First-principles data

1. hexagonal IrRu in P-6m2, No. 187: r2SCAN calculated density 17.58 g/cm^3, formation energy ΔE$_{cp}$ relative to the most competing phases 21 meV atom⁻¹, cohesive energy per atom 6.74 eV atom⁻¹, D(E$_{F}$) 0.88 per eV per atom
2. MoO(AsO4) in P4/n: r2SCAN+U calculated density 4.85 g/cm^3, formation energy ΔE$_{cp}$ relative to the most competing phases -22 meV atom⁻¹